{"formula": "MnNiTl2O6", "sg": "R3, rhombohedral", "xc": "r2SCAN+U", "crystal density [g/cm3]": 9.18, "energy relative to the most stable decomposition products [meV per atom]": 38}
{"formula": "Ni2LiP2", "sg": "I4/mmm, tetragonal", "xc": "DFT-r2SCAN", "crystal density [g/cm3]": 4.85, "energy relative to the most stable decomposition products [meV per atom]": -10, "cohesion energy [eV/atom]": 4.18, "D(E_F) [per eV per atom]": 0.48}
{"formula": "Cu2Zn", "sg": "Immm", "xc": "DFT-r2SCAN", "crystal density [g/cm3]": 8.81, "energy relative to the most stable decomposition products [meV per atom]": 8, "cohesion energy [eV/atom]": 3.17, "D(E_F) [per eV per atom]": 0.27}
{"formula": "silver niobate (AgNbO3)", "sg": "R3c, rhombohedral", "experimental value": "AgNbO3 (perovskite type): density = 6.782 g/cm³ (X-ray cell volume)", "xc": "r2SCAN+rVV10", "crystal density [g/cm3]": 6.81, "energy relative to the most stable decomposition products [meV per atom]": -6, "cohesion energy [eV/atom]": 5.82}